HfPd3 in Pm-3m by HSEsol -> N(E) within ~0.2 eV of EF 0.105 states/eV per atom
YCu2As2 in P-3m1 by HISS+SOC -> N(E) within ~0.2 eV of EF 0.346 states/eV per atom
Hf3PtCu2 in P4/mmm by r2SCAN -> N(E) within ~0.2 eV of EF 0.879 states/eV per atom, direction-averaged Drude plasma frequency 3.820 eV, basal-plane Drude plasma energy ħω_p 4.138 eV, ħω_p,c 3.087 eV, direction-averaged ρλ 11.77 10⁻¹⁶ Ω m², in-plane ρλ product 10.54 10⁻¹⁶ Ω m²
NbNi4Ga in C2/m, -2% isotropic strain within the (010) plane by HSE06 (remark: doubtful: it relaxed to a cell whose proportions differ from the given one's by over 8%) -> N(E) within ~0.2 eV of EF 0.478 states/eV per atom, strain energy 3.417 meV per atom, average in-plane stress (σxx + σyy)/2 (tensile > 0) -1.972 GPa